Within r²SCAN, Fe6AlGaB in P-6 (no spin) is found to have a D(E) averaged from about 0.2 eV below to about 0.2 eV above E$_{F}$ of 1.681 states/eV per atom and an energy relative to the ferromagnetically initialized state of 857.3 meV per Fe atom.
Within HSE06+D3(BJ), AsP3 in R3m is found to have a D(E) averaged from about 0.2 eV below to about 0.2 eV above E$_{F}$ of 0.132 states/eV per atom.
Sr$_{4}$AuCd$_{3}$ in Pmm2 was studied in PBEsol (remark: doubtful: it relaxed to a cell whose proportions differ from the given one's by over 8%), where its D(E) averaged from about 0.2 eV below to about 0.2 eV above E$_{F}$ equals 0.853 states/eV per atom, its G$_{Hill}$ equals 10.11 GPa, its VRH Young's modulus equals 27.12 GPa, its ν (Hill average) equals 0.341, its isotropic aggregate V$_{P}$ equals 2.721 km/s and its polycrystalline shear wave velocity equals 1.336 km/s.
CoNi5 in C2/m (+1% biaxial strain in the (001) plane) was studied in optB88-vdW, where its D(E) averaged from about 0.2 eV below to about 0.2 eV above E$_{F}$ equals 1.311 states/eV per atom, its spin polarization around the Fermi energy equals -75.85 % and its maximum site-projected spin moment equals 1.679 μ_B.
ordered Sn$_{0.5}$Ge$_{0.5}$ in C2/m (+1.6% biaxial strain parallel to (001)) was studied in PBEsol, where its D(E) averaged from about 0.2 eV below to about 0.2 eV above E$_{F}$ equals 0.051 states/eV per atom, its strain energy equals 4.004 meV atom⁻¹ and its ⟨σ$_{∥}$⟩ (tension positive) equals 1.468 GPa.
TaAu in P4/mmm was studied in r²SCAN+rVV10, where its D(E) averaged from about 0.2 eV below to about 0.2 eV above E$_{F}$ equals 0.603 states/eV per atom and its average v$_{F}$ equals 6.783 10⁵ m/s.
cesium hexafluoroiridate(IV) in P$\bar{3}$m1 was studied in BLYP, where its D(E) averaged from about 0.2 eV below to about 0.2 eV above E$_{F}$ equals 0.901 states/eV per atom, its spin polarization around the Fermi energy equals -98.48 % and its maximum site-projected spin moment equals 0.668 μ_B.
Within LDA, NaCl-type mercury sulfide is found to have a D(E) averaged from about 0.2 eV below to about 0.2 eV above E$_{F}$ of 0.457 states/eV per atom, an average v$_{F}$ of 6.403 10⁵ m/s, a G$_{Hill}$ of 21.82 GPa, a VRH Young's modulus of 60.65 GPa, an energy difference ΔE with respect to the P3221 phase of 91.79 meV atom⁻¹ and a ν (Hill average) of 0.390.
Within r²SCAN, Pu$_{2}$Pt$_{2}$In in P4/mbm (remark: not the ground state) is found to have a D(E) averaged from about 0.2 eV below to about 0.2 eV above E$_{F}$ of 1.095 states/eV per atom, a spin polarization around the Fermi energy of 46.09 % and a maximum site-projected spin moment of 4.763 μ_B.
Within MS2, TiMoTaC3 in P3m1 (at 8 GPa) is found to have a D(E) averaged from about 0.2 eV below to about 0.2 eV above E$_{F}$ of 0.383 states/eV per atom.
Within HSE06, VRh3 in Pm-3m (-0.8% biaxial strain in the (001) plane) (remark: doubtful: the average over energy may be far from the value at the Fermi level itself, and can even change the other way) is found to have a D(E) averaged from about 0.2 eV below to about 0.2 eV above E$_{F}$ of 0.363 states/eV per atom.
Zr$_{2}$Sn in I4/mcm was studied in LDA, where its D(E) averaged from about 0.2 eV below to about 0.2 eV above E$_{F}$ equals 0.532 states/eV per atom.
Co$_{2}$PdNi$_{4}$ in I4mm was studied in rMS-RPBEl, where its D(E) averaged from about 0.2 eV below to about 0.2 eV above E$_{F}$ equals 0.944 states/eV per atom, its spin polarization around the Fermi energy equals -68.32 % and its maximum site-projected spin moment equals 1.910 μ_B.
Within MS0, ZrCoNiZn in F222 ((110) plane strained biaxially by +3%, remaining dimensions unchanged) is found to have a D(E) averaged from about 0.2 eV below to about 0.2 eV above E$_{F}$ of 0.502 states/eV per atom and an average v$_{F}$ of 3.910 10⁵ m/s.
Sc3RuIr2Ga3 in P-62m (on the lattice of Sc3RuCo2Ga3) was studied in MS-B86bl (remark: doubtful), where its D(E) averaged from about 0.2 eV below to about 0.2 eV above E$_{F}$ equals 0.735 states/eV per atom.
LaZn$_{4}$ in Cmcm ([001]–[100] shear strain: +1.8%) was studied in vdW-DF, where its D(E) averaged from about 0.2 eV below to about 0.2 eV above E$_{F}$ equals 0.624 states/eV per atom.